FeTi5O12 [F222], start: HSE06 / G0W0@HSE06 / band gap by G0W0 from HSE06 2.24 eV / splitting of the conduction edge between the spins by G0W0 from HSE06 0.00 eV / splitting of the valence edge between the spins by G0W0 from HSE06 0.00 eV
MgFe2Al2GeV2O12 [R3], start: HSE06 / G0W0@HSE06 / band gap by G0W0 from HSE06 2.17 eV / splitting of the conduction edge between the spins by G0W0 from HSE06 1.95 eV / splitting of the valence edge between the spins by G0W0 from HSE06 1.98 eV
ZnGaMoO4 [R3m], start: HSE06 / G0W0@HSE06 / band gap by G0W0 from HSE06 2.57 eV / least direct gap within one spin by G0W0 from HSE06 2.64 eV / splitting of the conduction edge between the spins by G0W0 from HSE06 0.00 eV / splitting of the valence edge between the spins by G0W0 from HSE06 0.00 eV
FeMoO3 [R-3], start: HSE06 / G0W0@HSE06 / band gap by G0W0 from HSE06 1.30 eV / least direct gap within one spin by G0W0 from HSE06 1.35 eV / splitting of the conduction edge between the spins by G0W0 from HSE06 0.83 eV / splitting of the valence edge between the spins by G0W0 from HSE06 2.56 eV